{"compound": "(10-14) symmetric tilt grain boundary about the [1-210] axis in hcp Re", "method": "DFT (r2SCAN)", "remark": "this method missed its lab check", "interfacial energy of the grain boundary [J/m²]": 1.396, "excess volume per unit area [Å]": 0.09}
{"compound": "amorphous phase of In-Ga-Zn-O with 4:2:3 cation stoichiometry", "system": "In atom (bonded to 5 O at 2.04 to 2.40 Å), defect-free, quenched sample 4", "method": "HSE06 on r²SCAN geometries", "remark": "such values missed their lab check, which had only other elements; a learned potential made the glass", "¹¹⁵In quadrupole coupling C_Q (eQV_zz/h) [MHz]": 280}
{"compound": "amorphous InGaZnO4", "system": "O atom (bonded to 1 Ga and 2 Zn; to 1 In, 1 Ga and 2 Zn without the defect; 2.96 Å from the defect) at an O vacancy holding one H (charge -1; as H on metal; the missing O was bonded to 1 Ga and 2 Zn; nearest metals Ga at 1.7 Å, Zn at 1.9 Å, Zn at 2.1 Å, Ga at 3.2 Å and Ga at 3.6 Å)", "method": "DFT (r2SCAN)", "remark": "not checked against measurements; a learned potential made the glass; it may ionize in a larger cell; metals trap two of the electrons, and in HSE06 such forms are almost never as stable as charge +1; without the cell's charged background, about 0.2 eV higher per unit of positive charge; with the core hole its sign may differ", "initial-state O 1s core-level binding energy shift relative to the O average in the defect-free film [eV]": -0.07, "O 1s binding energy shift without final-state effects, relative to the same atom in the absence of the defect [eV]": -0.13}
{"compound": "Si-O bond-breaking step in wet etching of low-k SiCOH (modeled by the Si(OSiH3)(CH3)2-OSiH3 cluster) by aqueous HF2⁻", "system": "3 further explicit waters, etchant at 1 mol/L, associative path", "method": "r²SCAN-D4/SMD//B3LYP-D4", "remark": "this method missed its lab check", "complexation free energy at 25 °C (reactant complex minus separated reactants) [kJ/mol]": 29.3, "activation free energy from the separated reactants to the first transition state (Si–F bond formation) at 25 °C [kJ/mol]": 75.5, "Gibbs energy of the addition intermediate at 25 °C measured from the isolated reactants [kJ/mol]": 55.8, "ΔG(TS2, Si–O cleavage + H transfer) vs. separated reactants at 25 °C [kJ/mol]": 67.1, "ΔG of the product complex vs. separated reactants (25 °C) [kJ/mol]": 28.9}
{"compound": "clean W(110)", "system": "surface W atom (bonded to 10 W, and to N, C and Mo of the adsorbate; 0.1 Å above the adsorbate-free surface's top heavy atom) beside reacted Mo(NMe2)4 (split into C8H22MoN4 (on W) and 2 × H (on W)), coverage 0.88 per nm²", "method": "PBEsol ΔSCF on r²SCAN+rVV10 geometries", "remark": "its lab check passed, but had no case like this; other products may be lower", "EB(W 4f7/2) (EF = 0, calibrated to one experimental line) [eV]": 31.43, "ΔEB(W 4f7/2) relative to the substrate line [eV]": 0.04}
{"compound": "4H-CSi", "system": "cobalt incorporated on the silicon sublattice, on the 2b site with 4 C neighbours at a mean 1.89 Å", "method": "DFT (r2SCAN)", "distance between Co and its nearest neighbor C in the +1 charge state [Å]": 1.88, "cobalt displacement from the lattice site in the +1 charge state [Å]": 0.02, "distance between Co and its nearest neighbor C in the 0 charge state [Å]": 1.91, "cobalt displacement from the lattice site in the 0 charge state [Å]": 0.03, "distance between Co and its nearest neighbor C in the -2 charge state [Å]": 2.00, "cobalt displacement from the lattice site in the -2 charge state [Å]": 0.01}
{"compound": "cubic In2O3", "system": "indium monovacancy, on the In site with 6 O neighbours at a mean 2.19 Å, net spin 3 μB at charge +2 and 2 μB at charge +1", "method": "DFT (r2SCAN)", "remark": "the same atoms are lower as another defect; the spin is unsure; one charge would lose its carrier to a band; such barriers missed their lab check, and real ones can be far lower", "classical barrier for electron capture at charge state +2 (configuration-coordinate diagram) [eV]": 0.62}
{"compound": "gaseous Pt(PF3)", "system": "name: (trifluorophosphine)platinum", "method": "ωB97M-V without VV10//ωB97X-D3(BJ)", "remark": "not checked against measurements", "orientationally averaged static electronic polarizability [Å^3]": 8.72}
{"compound": "the (110) twin boundary in monoclinic ZrO2", "method": "hybrid DFT (HSE06)", "remark": "not checked against measurements; a lower structure may exist", "specific grain boundary energy [J/m²]": 0.452}
{"compound": "reaction Al(iPr-amd)(C2H5)* → Al(iPr-amd)* + C2H5* on Al/Ni-terminated NiAl(110)", "system": "iPr-amd: N,N'-diisopropylacetamidinate", "method": "optB88-vdW//rev-vdW-DF2", "remark": "this method puts whole depositions too far uphill", "energy change of the surface reaction, each species adsorbed on its own [eV]": 0.41}
{"compound": "ordered Ga0.125Al0.875N", "space_group": "Cm", "system": "arsenic incorporated on the aluminum sublattice, an ordered alloy, on the 2a site with 4 N neighbours at a mean 1.90 Å, with the pure elements as reservoirs", "method": "hybrid DFT (HSE06)", "remark": "not checked against measurements", "formation energy (EF = Eg/2) [eV]": 5.44, "most stable charge state with the Fermi level at midgap [e]": 2, "charge-state +2 formation energy (EF at the VB maximum) [eV]": 0.21, "charge-state 0 formation energy (EF at the VB maximum) [eV]": 6.49, "charge-state -2 formation energy (EF at the VB maximum) [eV]": 15.50}
{"compound": "insertion channel of the gas-phase SiF2 + SnCl4 reaction leading to Sn(SiClF2)Cl3", "method": "ωB97X-D3(BJ)", "ΔS of reaction at 1 bar and 298 K [J/(mol K)]": -150.0, "vibrational zero-point term in ΔrH [kJ/mol]": 7.6}